compound	case	method	remark	site spin magnetisation (Voronoi-cell integration) [electrons]
4H-silicon carbide	Ir interstitial defect, 4H polytype, charge 0, spin 1/2, about C1 symmetry, nucleus: Si with 4 C at 1.77 to 1.89 Å, 1.77 Å from the atom with the most spin	DD-PBE0 on HSE06 geometries	-	0.029
m-hafnia	S substituting for O neighboring a Hf monovacancy, charge -1, spin 1/2, on the O site with 3 Hf at a mean 2.08 Å, about C1 symmetry, nucleus: Hf with 6 O at 1.96 to 2.24 Å and 1 S at 2.77 Å, 2.77 Å from the atom with the most spin	PBEsol on HSE06 geometries	this charge is never the stable one	0.004